DFT results

| Crystal | Space group | Method | Mass per unit volume [g/cm3] | Energy relative to competing phases [meV per atom] | Crystal binding energy relative to isolated atoms [eV/atom] | Electronic density of states at the Fermi level N(EF) [per eV per atom] |
|---|---|---|---|---|---|---|
| BaSr(O2)3 | Pm-3 | DFT (PBE) | 4.43 | 11 | 4.18 | 0.34 |